{"compound": "Al3BNP3", "space_group": "Cm", "system": "S substituting for N, 25% S", "method": "DFT-r2SCAN", "cell parameter a [Å]": 11.78, "b lattice parameter [Å]": 3.568, "unit-cell edge length c [Å]": 6.237, "mean nearest-neighbor distance dNN of the dopant site [Å]": 2.062, "volumetric strain based on volume per atom [%]": 3.460}
{"compound": "ScCo", "space_group": "Pm-3m", "system": "Al dopant on a Co site, 1 out of 16", "method": "DFT-r2SCAN", "cell parameter a [Å]": 3.167, "⟨d⟩ from the doped site to its 8 NNs [Å]": 2.861, "volumetric strain based on volume per atom [%]": 3.374}
{"compound": "ordered Rb0.8K0.2F", "space_group": "I4/m", "method": "DFT-r2SCAN", "cell parameter a [Å]": 8.812, "unit-cell edge length c [Å]": 5.583}
{"compound": "CdSe", "space_group": "Fm-3m", "system": "Ta substituting for Cd, 1 in 27", "method": "DFT-r2SCAN", "cell parameter a [Å]": 5.693, "⟨d⟩ from the doped site to its 6 NNs [Å]": 2.632, "volumetric strain based on volume per atom [%]": 0.394}